DFT results

Within r2SCAN+rVV10, cubic Ba2AuBi in Fm-3m is found to have a cell volume per atom of 35.5 Å³/atom.